the gas-phase reaction cyclo[C(CH2CH3)(SiI3)CHCHCHCH] → EtCp + SiI3 was studied in PBE0-D3(BJ) (remark: not checked against measurements), where its enthalpy of reaction at 298 K equals 251.2 kJ mol⁻¹ and its entropy change of the reaction at 298 K and 1 bar equals 208 J/(mol K).

Within PBE0-D3(BJ), the gas-phase reaction Mg(NEtMe)2 + H2O → Mg(NEtMe)(OH) + HNEtMe (remark: not checked against measurements) is found to have an enthalpy of reaction at 298 K of -56.0 kJ mol⁻¹ and a ΔrS(298 K, 1 bar) of 54 J/(mol K).

the gas-phase reaction SiCl(CH3)3 + HOSiH2OSiH2OH → Si(CH3)3(OSiH2OSiH2OH) + HCl (second reactant: a molecular model of a pair of neighbouring silanols; surface modeled: silica) was studied in r2SCAN-D4//ωB97X-D3(BJ) (remark: not checked against measurements), where its ΔH_rxn at 298 K equals -15.1 kJ mol⁻¹.

the ligand redistribution MoI4(g) + Al(CH3)3(g) → Mo(CH3)I3(g) + Al(CH3)2I(g) was studied in CCSD(T)//ωB97X-D3(BJ) (remark: not checked against measurements), where its ΔH_rxn at 298 K equals -24.1 kJ mol⁻¹.